KTlSr₂Br₆ (space group R3) by r²SCAN+rVV10 → calculated Eg^dir (with SOC) 4.18 eV